DFT results

Al<sub>5</sub>AsSb<sub>4</sub> (No. 44), (100)-oriented surface, 6.4-Å-thick slab; MS-PBEl; IP: 5.12 eV
zinc telluride (ZnTe) (No. 186), (10-10)-oriented surface, 3.7-Å-thick slab; HSE06@PBE; IP: 5.97 eV; vs lab value: ZnTe (cubic): ionisation energy 5.76 eV (298 K, photoelectric threshold)